Calculated properties

Within r²SCAN+rVV10, AsMe3 adsorbed on α-cristobalite SiO2(101) with 4.9 single silanols per nm² (coverage 0.61 per nm², intact) is found to have a deformation energy of the surface of 0.11 eV, a deformation energy of the adsorbate of 0.03 eV, an interaction energy of the deformed adsorbate and surface of -0.71 eV and a nonlocal dispersion term of the adsorption energy of -0.24 eV.